Computed values

compound, space group, theory, zz component of the Ga electric-field-gradient tensor in its principal axis system [×10²¹ V/m²], EFG asymmetry (Ga), abs(C_Q) for Ga [MHz], highest ν_NQR(Ga) [MHz], zz component of the N electric-field-gradient tensor in its principal axis system [×10²¹ V/m²], EFG asymmetry (N)
La4GaN2, Cmcm, r2SCAN, 5.15, 0.60, 21.3, 11.3, 0.35, 0.77